Calculations on Hf2TaVS4Se4 (space group C2/m) with rVV10 (remark: doubtful: the cell and its end members may not have kept one structure) yield an excess enthalpy over a mechanical mixture of P2/m HfTaS2Se2 and P2/m HfVS2Se2 of -16.46 meV atom⁻¹.